a (100)-oriented Ga1 Ir2 Si1 Y1 surface (P4/nmm) (d<sub>slab</sub> = 10.2 Å) was studied in OFR2, where its vacuum work function equals 4.1 eV. The (100) surface of LuBiO3 (Pnma) (6.1 Å film) was studied in r²SCAN+D3(BJ), where its E<sub>vac</sub> − E<sub>CBM</sub> equals 2.7 eV. La1 Mg1 Pd2 (R-3m) was studied in optB88-vdW (remark: doubtful: it includes the strain energy of another functional's geometry), where its ΔH<sub>f</sub> equals -0.8 eV per atom. A substitutional I impurity at the Se site in P2 Se1 (P2<sub>1</sub>/m) (1 in every 8 substituted) was studied in HSE06+D3(BJ) (remark: doubtful: it includes the strain energy of another functional's geometry), where its substitution energy equals 0.8 eV. Within HSE12s, a substitutional Au impurity at the Cu site (site 5 of 5) in Al3 Cu8 Ni1 (C2) (1 in every 32 substituted) is found to have a density of electronic states g(E) within roughly 0.4 eV on either side of the Fermi level of 0.259 states/eV per atom. Within LDA, the (110) surface of LiTiFePt (F-43m) (6.2 Å film) (remark: doubtful: it includes the strain energy of another functional's geometry) is found to have a γ<sub>surf</sub> of 2.1 J/m2. Within PBEsol+DMFT, N1 O1 Ti6 (R-3) is found to have a largest long-lived d-shell local moment in the paramagnetic state of 0.092 Bohr magnetons and an instantaneous d-shell moment (maximum over sites) of 1.613 Bohr magnetons. Neutral H in an interstitial position in Al4 Ni1 Pt1 Ru2 (R-3m) (32-atom cell, μ<sub>i</sub> = μ<sub>i</sub>(pure element)) was studied in r²SCAN, where its formation energy equals 0.9 eV. Within PBEsol, a (110)-oriented Hf1 Se4 Ti1 surface (Imma) (d<sub>slab</sub> = 12.9 Å) is found to have a vacuum work function of 5.4 eV. Within HSE06, a (100)-oriented I4 In2 Sr1 surface (C2/m) (d<sub>slab</sub> = 12.2 Å) is found to have a valence band maximum below the vacuum level of 6.1 eV. Neutral O in an interstitial position in Cr5 W4 (I4/mmm) (27-atom simulation cell) was studied in HSE06, where its density of electronic states g(E) within roughly 0.4 eV on either side of the Fermi level equals 0.443 states/eV per atom. Within r²SCAN, a substitutional Zr impurity at the Nb site in Mo1 Nb1 Ru6 (P4/mmm) (1 in every 4 substituted) is found to have a density of electronic states g(E) within roughly 0.4 eV on either side of the Fermi level of 1.033 states/eV per atom.